Computed values

| Crystal | Symmetry | Method | Result |
|---|---|---|---|
| Ag<sub>2</sub>Ga<sub>3</sub> | Fdd2 | r²SCAN | CIE 1976 lightness 90; color coordinate a* -1; CIELAB b* (+ yellow, − blue) 1; chroma C* 1 |
| Ca<sub>6</sub>Ge<sub>2</sub>O | Fm-3m | r²SCAN | principal EFG component V<sub>zz</sub> at the Ca site -2.97 ×10²¹ V/m²; EFG asymmetry parameter η at the Ca site 0.00; Ca NQCC (absolute value) 2.93 MHz; max. NQR freq. (Ca) 0.628 MHz; principal EFG component V<sub>zz</sub> at the Ge site 0.00 ×10²¹ V/m²; principal EFG component V<sub>zz</sub> at the O site 0.00 ×10²¹ V/m² |